Simulation summary

- LiZrPd2 (P63/mmc): HSE06 volume 17 Å³ per atom